ordered NiZr<sub>0.5</sub>Ti<sub>0.5</sub> (C2/m), pressurized to 5 GPa by v2-sregTM → density of states within about 0.2 eV of the Fermi energy 0.610 states/eV per atom
Sb<sub>2</sub>TeO<sub>6</sub> (Ccce) by DFT (r2SCAN) → lowest photon energy hν with α ≥ 10 μm⁻¹ 2.387 eV, reflectance (589 nm) 24.34 %, refractive index at 589 nm 2.945, optical constant k at λ = 589 nm 0.087, refractive index at 193 nm 2.091, optical constant k at λ = 193 nm 1.497
MgBePb<sub>4</sub>S<sub>6</sub> (Cm) by revTPSS (remark: doubtful: it includes the strain energy of another functional's geometry) → enthalpy of formation -0.69 eV/atom
Nb<sub>10</sub>Pb<sub>7</sub> (P-31m) by DFT (r2SCAN) → K<sub>0</sub> 111 GPa